Simulation summary

At the DFT-PBE level, monoclinic In8P7As (Cm) (under biaxial strain of -3% in the (010) plane) shows a calculated E_g^dir of 0.349 eV.
According to DFT-PBEsol, trigonal InAl7N8 (P3m1) (under biaxial strain of -2% in the (10-10) plane) has a volume per atom of 10.8 Å3/atom.